Computed values

tetragonal U3Si in I4/mcm, (101) face, 4.8 Å slab | hybrid DFT (HSE06) | density of states N(E) averaged over approximately EF ± 0.2 eV: 1.085 states/eV per atom
tetragonal ZrTe in P4/nmm, sheet, 1-layer-thick film | vdW-DF3-opt2 | computed E_gap: 0.00 eV
rhombohedral Ba6PdAu2Ag in R3, neutral Pd-on-Au antisite (PdAu) (7-fold site), supercell size: 30 atoms, reference: pure elements | PET-OMat-S (machine-learned potential) | energy of formation: 0.39 eV
orthorhombic MoIn2SbO8 in Cmmm, neutral O vacancy (VO) (next to 1 In, 1 Mo and 1 Sb), 24-atom host supercell | optPBE-vdW (remark: not the ground state; doubtful: the moment doesn't fit the electron count, so bands are partly filled on this k-mesh) | computed electronic gap between occupied and empty levels: 0.000 eV
rhombohedral Ca2NBr in R-3m, (11-20) face, 3.7 Å slab | DFT (r2SCAN) | IP: 2.99 eV
tetragonal Hf2WGa2 in P4/mbm, neutral W-on-Hf antisite (WHf), supercell size: 30 atoms, reference: pure elements | PET-MAD-S 1.6 (machine-learned potential) | energy of formation: 1.55 eV
trigonal Ti2Rh3Cu in P-3m1, (10-10) face, 11.1 Å slab | DFT (PBEsol) | density of states N(E) averaged over approximately EF ± 0.2 eV: 0.631 states/eV per atom
Cs2LuAgCl6 in Fm-3m, neutral Ag vacancy, 40-atom cell, from the pure elements | MACE-MPA-0 (machine-learned potential) | energy of formation: 0.18 eV
hexagonal W2Mo3N5 in P-6m2, substitutional P impurity at the N site (PN) (site 1 of 3), doped with 6.67% phosphorus | SCAN | density of states N(E) averaged over approximately EF ± 0.4 eV: 0.469 states/eV per atom
triclinic Pb7S2Se2Te3 in P-1 | r2SCAN+rVV10 | E_form: -0.60 eV per atom
monoclinic Mo3VTeSSe6 in Pm | PBEsol+DMFT | computed E_gap: 0.00 eV
tetragonal ZrTiPd in P4/mmm | DFT (LDA) | density of states N(E) averaged over approximately EF ± 0.4 eV: 0.807 states/eV per atom
Cu3Au-type Pd3Sn, (311) face, 3.6 Å slab | hybrid DFT (HSE06) (remark: doubtful: it includes the strain energy of another functional's geometry) | E_surf: 1.44 J/m^2
trigonal Pb2SnSeTe2 in P3m1, (11-20) face, 4.4 Å slab | hybrid DFT (HSE06) | conduction band minimum below the vacuum level: 3.35 eV
monoclinic HfVS2Se2 in Pm, sheet, 2 ML | HSE06+D3(BJ) (remark: doubtful) | E_vac − EF: 6.25 eV
rhombohedral SrCaNCl in R3m | DFT (PBEsol) (remark: doubtful) | hole conductivity effective mass (directional harmonic mean): 2.459 mₑ